DFT results

methylated amorphous SiO2 (a model of SiOCH), with 2.8 Si-CH3 and 1.4 OH per nm², inhibitor layer of acetylacetone (enol) (bound by Hacac + OH* → C5H7O2* + H2O), 1.45 nm² cell | HSE06-D3(BJ)//r²SCAN+rVV10 (remark: r2SCAN+rVV10 missed its lab check on layers' densities and losses; another form might fill its gaps; one patch of a glass that a learned potential made; the slab may have a lower form; this layer may not form) | reaction energy per added molecule (from 0 to 0.7 per nm²) -0.03 eV | reaction energy per added molecule (from 0.7 to 1.4 per nm²) 1.25 eV
a-Al₂O₃ (7.2 OH/nm²), inhibitor layer of butanal (bound by butanal → C4H8O*), cell footprint 1.11 nm² | rev-vdW-DF2//r²SCAN+rVV10 (remark: r2SCAN+rVV10 missed its lab check on layers' densities and losses; one patch of a glass that a learned potential made; the slab has a lower form; this layer may not form) | reaction energy per added molecule (from 0 to 0.9 per nm²) -0.64 eV | reaction energy per added molecule (from 0.9 to 1.8 per nm²) -0.74 eV | reaction energy per added molecule (from 1.8 to 2.7 per nm²) -0.35 eV | reaction energy per added molecule (from 2.7 to 3.6 per nm²) -0.71 eV | reaction energy per added molecule (from 3.6 to 4.5 per nm²) -1.05 eV | reaction energy per added molecule (from 4.5 to 5.4 per nm²) 0.91 eV
clean Ru(0001) single-crystal surface, ordered monolayer of the thiol C11H24S (R-SH → RS* + ½ H2, R = undecyl) | r²SCAN+rVV10 on rev-vdW-DF2 geometries (remark: not checked against measurements; a small difference, which magnifies errors) | reaction energy per added molecule (on going from 3.97 to 4.54 per nm², negative if favourable) -3.1 eV | reaction energy per added molecule (on going from 4.54 to 5.29 per nm², negative if favourable) -2.6 eV
bare monoclinic HfO2(001), ordered monolayer of the sulfonic acid C8H18O3S (R-SO3H → RSO3* + H*, R = octyl, H* on a surface anion) | r²SCAN+rVV10 on rev-vdW-DF2 geometries (remark: not checked against measurements; a small difference, which magnifies errors; at one density or more, includes a rearrangement of the surface) | reaction energy per added molecule (on going from 2.53 to 3.79 per nm², negative if favourable) -3.6 eV
bare Cu(111), inhibitor layer of phenol (bound by phenol → C6H5O* + ½ H2), 1.48 nm² cell | rev-vdW-DF2//r²SCAN+rVV10 (remark: r2SCAN+rVV10 missed its lab check on layers' densities and losses) | reaction energy per added molecule (from 0 to 0.7 per nm²) -0.28 eV | reaction energy per added molecule (from 0.7 to 1.3 per nm²) -0.39 eV | reaction energy per added molecule (from 1.3 to 2 per nm²) -0.36 eV | reaction energy per added molecule (from 2 to 2.7 per nm²) -0.35 eV | reaction energy per added molecule (from 2.7 to 3.4 per nm²) -0.65 eV | reaction energy per added molecule (from 3.4 to 4 per nm²) -0.18 eV
clean (110) facet of Mo, inhibitor layer of methanesulfonic acid (bound by MeSO3H → CH3SO3* + ½ H2), cell footprint 1.54 nm² | rev-vdW-DF2//r²SCAN+rVV10 (remark: r2SCAN+rVV10 missed its lab check on layers' densities and losses) | reaction energy per added molecule (from 3.9 to 4.6 per nm²) -2.18 eV | reaction energy per added molecule (from 4.6 to 5.2 per nm²) -1.79 eV | reaction energy per added molecule (from 5.2 to 5.9 per nm²) -1.20 eV | reaction energy per added molecule (from 5.9 to 6.5 per nm²) 1.36 eV
bare (100) face of TiN, inhibitor layer of ethanethiol (bound by EtSH → C2H5S* + ½ H2), cell footprint 1.78 nm² | r²SCAN+rVV10 (remark: this method missed its lab check on layers' densities and losses; its electronic state is in doubt) | reaction energy per added molecule (from 5 to 5.6 per nm²) -0.52 eV
clean (110) facet of W, inhibitor layer of acetone (bound by acetone → C3H5O* + ½ H2), cell footprint 1.48 nm² | rev-vdW-DF2//r²SCAN+rVV10 (remark: r2SCAN+rVV10 missed its lab check on layers' densities and losses) | reaction energy per added molecule (from 4.7 to 5.4 per nm²) 0.26 eV